Task: estimate the HSE result for tetragonal Ni4PdCoFe2 (No. 123) (remark: doubtful: it includes the strain energy of another functional's geometry).
Answer: enthalpy of formation -0.21 eV/atom

Task: estimate the GGA-PBEsol result for tetragonal Mo2CdCaO8 (No. 82).
Answer: K_0 92 GPa

Task: estimate the LDA result for 2H delafossite CuYO2 (+1.2% biaxial strain in the (10-10) plane).
Answer: m_e* 0.67 m_e

Task: estimate the PBEsol+DMFT result for orthorhombic FeTeMoO6 (No. 18) (remark: not the ground state).
Answer: largest long-lived d-shell local moment in the paramagnetic state 3.848 Bohr magnetons and max. instantaneous d moment 3.870 Bohr magnetons

Task: estimate the HSE result for tetragonal PtCoLaSi2 (No. 129) (spins ferromagnetic).
Answer: calculated band gap 0.00 eV

Task: estimate the SevenNet-l3i5 (machine-learned potential) result for trigonal NbIrLaO6 (No. 163).
Answer: lowest optical phonon frequency at Γ (imaginary shown as negative) -32.17 1/cm

Q: What does GGA-PBEsol give for cubic In7Te (No. 225) (+0.75% uniaxial strain along [110]) (remark: doubtful: the k-mesh, or the interpolation on it, may be too coarse)?
A: The DOS within ~0.2 eV of E_F is 0.383 states/eV per atom, the energy relative to the unstrained structure is 0.118 meV per atom and the uniaxial stress (+ tensile, − compressive) is 0.244 GPa.

Task: estimate the r²SCAN result for Nb7Mn (I4/mmm).
Answer: lowest optical phonon frequency at Γ (imaginary shown as negative) 111.0 1/cm

Task: estimate the GGA-PBEsol result for tetragonal Zr3GeO8 (No. 121) (at 3 GPa).
Answer: m_e* 1.21 m_e

Task: estimate the HSE result for 36H-SiC (P3m1) (-1.5% biaxial strain in the (0001) plane).
Answer: calculated band gap 2.65 eV
Experimentally, unstrained SiC (4H, P63mc) has a band gap of 3.23 eV (approximate).

Q: What does PBEsol+DMFT give for orthorhombic Cr2B (+2.4% biaxial strain in the (001) plane)?
A: The largest long-lived d-shell local moment in the paramagnetic state is 0.234 Bohr magnetons, the max. instantaneous d moment is 1.940 Bohr magnetons and the quasiparticle mass renormalisation is 1.270.

Q: What does GGA-PBEsol give for CaCu2TiS4 (I222) (at 3 GPa)?
A: The volume is 17.8 Å^3/atom.

Q: What does v2-sregTM give for γ′-AlPt3 (-2% biaxial strain in the (111) plane)?
A: The DOS within ~0.2 eV of E_F is 0.645 states/eV per atom and the Fermi-surface average of v_F is 3.901 10⁵ m/s.

Q: What does BEEF-vdW give for hexagonal VHf6Sb2 (No. 189) (at 1.5 GPa)?
A: The calculated band gap is 0.00 eV.

Task: estimate the r²SCAN result for tetragonal PbCd3S3Se (No. 123).
Answer: enthalpy of formation -0.62 eV/atom

Task: estimate the LDA result for cubic AlTaK2O6 (No. 225) (-4.5% uniaxial strain along [001]).
Answer: DOS within ~0.2 eV of E_F 0.603 states/eV per atom

Task: estimate the MACE-MPA-0 (machine-learned potential) result for Co4NiVS8 (R3m) (+1% biaxial strain in the (0001) plane).
Answer: energy relative to the unstrained structure 1.681 meV per atom and direction-averaged in-plane stress σ_ip (positive for tension) 1.784 GPa

Q: What does CHGNet 0.3.0+D3(BJ) (machine-learned potential) give for orthorhombic ordered Sn0.5Ge0.5O2 (No. 65) (+1.2% biaxial strain in the (100) plane)?
A: The volume is 11.1 Å^3/atom.

Q: What does GGA-PBEsol give for monoclinic W3Zr3C5 (No. 8) (-1% biaxial strain in the (001) plane)?
A: The volume is 12.1 Å^3/atom.

Task: estimate the AM05 result for cubic Ir2MnGe (No. 225).
Answer: total magnetic moment per atom 1.24 μ_B/atom

Task: estimate the rev-vdW-DF2 result for tetragonal CTe2 (No. 136).
Answer: calculated band gap 0.62 eV

Task: estimate the r²SCAN result for YInMn2O7 (Imma).
Answer: enthalpy of formation -2.45 eV/atom

Q: What does MGGAC give for tetragonal In4GeS3 (No. 139) (at 1 GPa)?
A: The DOS within ~0.2 eV of E_F is 0.257 states/eV per atom.

Q: What does r2SCAN+D3(BJ) give for orthorhombic C3H5N3O8 (No. 36) (-1% biaxial strain in the (001) plane)?
A: The maximum first-shell bond length around carbon is 1.087 angstrom and the out-of-plane strain ε_⊥ for the (001) orientation is 0.660 %.

Q: What does PET-OMat-S (machine-learned potential) give for monoclinic ordered Ge2.5Si1.5C3 (No. 8)?
A: The polycrystalline shear modulus in the Voigt-Reuss-Hill approximation is 103.7 GPa, the VRH Young's modulus is 251.3 GPa, the ν_VRH is 0.212, the Vickers hardness H_V from an empirical formula is 15.65 GPa, the polycrystalline P-wave velocity is 7.746 km/s and the transverse sound velocity v_t of the polycrystalline aggregate is 4.681 km/s.

Task: estimate the PET-MAD-S 1.6 (machine-learned potential) result for tetragonal PbAgSeF (No. 129).
Answer: volume 20.3 Å^3/atom

Task: estimate the r²SCAN result for tetragonal AlIrZrBe (No. 131).
Answer: DOS within ~0.4 eV of E_F 0.375 states/eV per atom and energy difference ΔE with respect to the F-43m ordered configuration 140.7 meV per atom

Q: What does TPSS give for tetragonal O (No. 139) (at 6 GPa)?
A: The DOS within ~0.2 eV of E_F is 0.352 states/eV per atom and the Fermi-surface average of v_F is 6.028 10⁵ m/s.

Task: estimate the r²SCAN result for VNb2Mo4 (R3m).
Answer: calculated band gap 0.00 eV

Q: What does N12 give for rhombohedral CdSe (No. 160)?
A: The polycrystalline shear modulus in the Voigt-Reuss-Hill approximation is 15.94 GPa, the VRH Young's modulus is 43.08 GPa, the elastic stiffness c11 is 73.23 GPa, the elastic stiffness c12 is 39.14 GPa and the elastic stiffness c13 is 32.39 GPa.
Measurements on CdSe (P63mc) find a shear modulus of 15.3 GPa and a Young's modulus of 50 GPa.

Q: What does GGA-PBEsol give for orthorhombic InAu3Sb2 (No. 63) (+2% uniaxial strain along [100])?
A: The DOS within ~0.4 eV of E_F is 0.367 states/eV per atom, the energy relative to the unstrained structure is 1.139 meV per atom and the uniaxial stress (+ tensile, − compressive) is 0.859 GPa.

Q: What does HSE give for Ruddlesden–Popper V2Sr3O7?
A: The total magnetic moment per atom is 0.17 μ_B/atom.